bixbyite In2O3 (Ia-3), Ge on In's site next to Mg on In's site, charge +1, spin 1/2, on the In site with 6 O at a mean 2.18 Å and the In site with 6 O at a mean 2.19 Å, about C1 symmetry, nucleus: In with 6 O at 2.16 to 2.32 Å, 2.32 Å from the atom with the most spin by DD-PBE0 on HSE06 geometries (remark: a lower, rearranged state exists) → C<sub>Q</sub>(¹¹⁵In) 176 MHz, ∫(ρ↑ − ρ↓) dV over the atom's Voronoi cell -0.005 electrons